Calculated properties

PBE+D4 predicts that a nanosheet of CuAlAsI (R3m) (2-layer-thick film) has a density of states within about 0.2 eV of the Fermi energy of 0.352 states/eV per atom.
PW91 gives the (001) surface of CdSe (Fm-3m) (11.5 Å film) (remark: doubtful) a density of states within about 0.2 eV of the Fermi energy of 0.164 states/eV per atom.
DFT-r2SCAN predicts that the PtSeTe (010) surface (Cm) (d_slab = 5.9 Å) has a density of states within about 0.2 eV of the Fermi energy of 0.405 states/eV per atom.
DFT-r2SCAN gives the TiNbO4 (100) surface (Cmmm) (d_slab = 6.6 Å) a density of states within about 0.2 eV of the Fermi energy of 0.392 states/eV per atom.
DFT (LDA) predicts that the theta-Al2Cu (101) surface (I4/mcm) (d_slab = 7.6 Å) has a density of states within about 0.2 eV of the Fermi energy of 0.377 states/eV per atom.
DFT-r2SCAN predicts that PtTe (P63/mmc) has a density of states within about 0.2 eV of the Fermi energy of 0.544 states/eV per atom.
DFT (LDA) predicts that the (11-20) surface of GeSiC (P3m1) (9.9 Å film) has a density of states within about 0.2 eV of the Fermi energy of 0.256 states/eV per atom.
PW91 gives fluorite-type cobalt disilicide (Fm-3m) a density of states within about 0.2 eV of the Fermi energy of 0.342 states/eV per atom and a mean carrier speed at the Fermi energy of 7.521 10⁵ m/s.
rev-vdW-DF2 predicts that a sheet of NbSeTe (P63mc) (2 layers) has a density of states within about 0.2 eV of the Fermi energy of 1.035 states/eV per atom.
DFT-PBE gives the Ni3Sn (100) surface (Pmmn) (d_slab = 4.3 Å) a density of states within about 0.2 eV of the Fermi energy of 1.548 states/eV per atom.
DFT-PBE predicts that the (11-20) surface of Ni4InSb (P-6m2) (4.2 Å film) has a density of states within about 0.2 eV of the Fermi energy of 1.071 states/eV per atom.
DFT-PBEsol gives a (010) thin film of titanium digermanide (t ≈ 11 Å, outermost Ge atoms replaced with Si) a density of states within about 0.2 eV of the Fermi energy of 0.537 states/eV per atom.
DFT-PBE gives the (11-20) surface plane of millerite (nickel(II) sulfide) (R3m) (d_slab = 9.4 Å) (remark: doubtful) a density of states within about 0.2 eV of the Fermi energy of 0.539 states/eV per atom.
PBE+D3(BJ) gives a nanosheet of ZrPtSe3Te (Cm) (2-layer-thick film) a density of states within about 0.2 eV of the Fermi energy of 0.251 states/eV per atom.
r2SCAN+rVV10 predicts that HfPtGe2 (Pmn21) has a density of states within about 0.2 eV of the Fermi energy of 0.357 states/eV per atom.
DFT (LDA) gives TaRu (R-3m) a density of states within about 0.2 eV of the Fermi energy of 1.190 states/eV per atom and a mean carrier speed at the Fermi energy of 4.346 10⁵ m/s.